First-principles data

* Mn2CoGe (F-43m), at 8 GPa: PBEsol density of states within about 0.2 eV of the Fermi energy 0.812 states/eV per atom, average Fermi velocity 1.268 10⁵ m/s, spin polarization around the Fermi energy 97.69 %, largest single-site spin moment (m_max) 2.496 μ_B
* rock-salt gallium phosphide: PBEsol density of states within about 0.2 eV of the Fermi energy 0.522 states/eV per atom, average Fermi velocity 8.331 10⁵ m/s
* VNi5Cu2 (I4/mmm), -1.2% biaxial strain in the (001) plane: OFR2 density of states within about 0.2 eV of the Fermi energy 0.762 states/eV per atom
* ZrVNi2Si4 (P4mm): PBEsol+SOC density of states within about 0.2 eV of the Fermi energy 0.715 states/eV per atom, largest single-site spin moment (m_max) 0.163 μ_B, max. abs. orbital moment on a single atom 0.013 μ_B
* Ta3Cu5 (P4/mmm), +2.4% biaxial strain in the (001) plane: optB88-vdW density of states within about 0.2 eV of the Fermi energy 0.953 states/eV per atom
* ordered CaAl1.5Ga2.5 (Pm): HSE06 density of states within about 0.2 eV of the Fermi energy 0.150 states/eV per atom
* In2CoSn (F-43m): AM05 density of states within about 0.2 eV of the Fermi energy 1.065 states/eV per atom, average Fermi velocity 3.702 10⁵ m/s
* ScIn4 (P21/m), on the lattice of YIn4: PBEsol density of states within about 0.2 eV of the Fermi energy 0.526 states/eV per atom
* Ca2MgPt4Ge3 (P-4m2), -3% biaxial strain in the (110) plane: r2SCAN+SOC density of states within about 0.2 eV of the Fermi energy 0.422 states/eV per atom
* Ti3SSe5 (Cm): r2SCAN+rVV10 density of states within about 0.2 eV of the Fermi energy 0.209 states/eV per atom
* Zr2WTe6 (C2/m): HSE06 density of states within about 0.2 eV of the Fermi energy 0.487 states/eV per atom
* ordered CdPbSb1.5P0.5 (C2): WC density of states within about 0.2 eV of the Fermi energy 0.112 states/eV per atom
* Pt2AgNiSi4 (Pm): PBEsol density of states within about 0.2 eV of the Fermi energy 0.322 states/eV per atom
* CoPt6Sn (P4/mmm), +2% biaxial strain in the (001) plane: PBEsol+SOC density of states within about 0.2 eV of the Fermi energy 1.092 states/eV per atom, largest single-site spin moment (m_max) 2.129 μ_B, max. abs. orbital moment on a single atom 0.069 μ_B
* Fe7Co (R-3m): r²SCAN density of states within about 0.2 eV of the Fermi energy 0.602 states/eV per atom, spin polarization around the Fermi energy -56.88 %, largest single-site spin moment (m_max) 2.802 μ_B
* NbNiMo4 (Cmmm), on the lattice of NbWMo4: r²SCAN density of states within about 0.2 eV of the Fermi energy 1.169 states/eV per atom, VRH shear modulus G 59.79 GPa, Young's modulus E in the Hill approximation 162.1 GPa, ν (Hill average) 0.355, longitudinal wave velocity of the polycrystalline aggregate 5.364 km/s, speed of sound (shear waves, polycrystal) 2.542 km/s